Formula; System; Theory; Remark; Result
interstitial H in amorphous In-Hf-Zn oxide (In:Hf:Zn = 3:1:2); 145-atom sample no. 1, Fermi level at the conduction band minimum, against ½H2; r2SCAN; "a learned potential made the glass; not checked against measurements"; "site-minimum formation energy, charge +1 -0.89 eV; most-stable-site formation energy (charge -1, only hydridic H counted at -1) 0.36 eV; minimum formation energy across sites in the -1 charge state (O–H configuration with two electrons trapped nearby) -0.30 eV"
interstitial H in a-InGaZnO4 at a reduced density of 5.24 g/cm³; 168-atom sample no. 7, Fermi level at the conduction band minimum, against ½H2; HSE06; "a learned potential made the glass; not checked against measurements"; "site-minimum formation energy, charge +1 -1.08 eV; most-stable-site formation energy (charge -1, only hydridic H counted at -1) 0.35 eV"
H at an interstitial site of a-InGaSnZnO (In:Ga:Sn:Zn = 2:1:1:2); 145-atom sample no. 3, Fermi level at the conduction band minimum, against ½H2; HISS; "a learned potential made the glass; not checked against measurements; includes a lasting rearrangement of the glass"; minimum formation energy across sites in the -1 charge state (O–H configuration with two electrons trapped nearby) -0.78 eV
V_O in a-In-Zn-O (In:Zn = 1:3); 153-atom sample no. 1, Fermi level at the conduction band minimum, against ½O2; DD-PBE0; "a learned potential made the glass; not checked against measurements"; site-minimum formation energy, charge +2 2.16 eV
V_O in a-In-Ga-O (In:Ga = 1:5); 180-atom sample no. 5, Fermi level at the conduction band minimum, against ½O2; HSE06; "a learned potential made the glass; not checked against measurements"; site-minimum formation energy, charge +2 2.95 eV
interstitial H in amorphous In-Ga-Zn oxide (In:Ga:Zn = 5:1:6); 162-atom sample no. 7, Fermi level at the conduction band minimum, against ½H2; HISS; "a learned potential made the glass; not checked against measurements"; site-minimum formation energy, charge +1 -1.17 eV
interstitial H in non-crystalline Sn-Zn oxide of metal ratio Sn:Zn = 1:1; 155-atom sample no. 5, Fermi level at the conduction band minimum, against ½H2; DD-PBE0; "a learned potential made the glass; not checked against measurements; includes a lasting rearrangement of the glass"; minimum formation energy across sites in the -1 charge state (O–H configuration with two electrons trapped nearby) -0.14 eV
interstitial hydrogen in amorphous indium tin zinc oxide (In:Sn:Zn = 4:1:1); mean over samples, Fermi level at the conduction band minimum, against ½H2; HISS; "a learned potential made the glass; not checked against measurements"; "site-minimum formation energy, charge +1 -1.32 eV; most-stable-site formation energy (charge -1, only hydridic H counted at -1) 0.65 eV"
interstitial hydrogen in amorphous indium gallium zinc oxide (In:Ga:Zn = 1:1:4); 156-atom sample no. 6, Fermi level at the conduction band minimum, against ½H2; HISS; "a learned potential made the glass; not checked against measurements"; minimum formation energy across sites in the -1 charge state (O–H configuration with two electrons trapped nearby) 0.25 eV
missing oxygen atom in amorphous In-Ga-Zn oxide with In, Ga and Zn in the atomic ratio 2:1:1; 171-atom sample no. 5, Fermi level at the conduction band minimum, against ½O2; HSE06; "a learned potential made the glass; not checked against measurements"; site-minimum formation energy, charge +2 1.89 eV
interstitial H in amorphous Ga-Zn oxide (Ga:Zn = 2:1); 168-atom sample no. 3, Fermi level at the conduction band minimum, against ½H2; DD-PBE0; "a learned potential made the glass; not checked against measurements"; most-stable-site formation energy (charge -1, only hydridic H counted at -1) -0.35 eV
interstitial H in amorphous Sn-Zn oxide (Sn:Zn = 1:2); 154-atom sample no. 2, Fermi level at the conduction band minimum, against ½H2; HISS; "a learned potential made the glass; not checked against measurements; corrected for the glass's own relaxation"; site-minimum formation energy, charge +1 -1.23 eV
interstitial H in non-crystalline In-Sn oxide of metal ratio In:Sn = 9:1; 153-atom sample no. 2, Fermi level at the conduction band minimum, against ½H2; HISS; "a learned potential made the glass; not checked against measurements"; "site-minimum formation energy, charge +1 -1.28 eV; most-stable-site formation energy (charge -1, only hydridic H counted at -1) 0.54 eV; minimum formation energy across sites in the -1 charge state (O–H configuration with two electrons trapped nearby) 0.37 eV"
interstitial H in non-crystalline In-Si oxide of metal ratio In:Si = 14:1; 152-atom sample no. 6, Fermi level at the conduction band minimum, against ½H2; HISS; "a learned potential made the glass; not checked against measurements"; "site-minimum formation energy, charge +1 -1.50 eV; most-stable-site formation energy (charge -1, only hydridic H counted at -1) 0.90 eV"
interstitial hydrogen in amorphous indium aluminum zinc oxide (In:Al:Zn = 3:1:2); 154-atom sample no. 2, Fermi level at the conduction band minimum, against ½H2; HSE06 (relaxed in HSE06); "a learned potential made the glass; not checked against measurements"; "site-minimum formation energy, charge +1 -1.22 eV; most-stable-site formation energy (charge -1, only hydridic H counted at -1) 0.57 eV"
interstitial H in amorphous SnO2; 156-atom sample no. 1, Fermi level at the conduction band minimum, against ½H2; r2SCAN; "a learned potential made the glass; not checked against measurements; the trap may ionise in a larger cell; includes a lasting rearrangement of the glass"; minimum formation energy across sites in the -1 charge state (O–H configuration with two electrons trapped nearby) -0.41 eV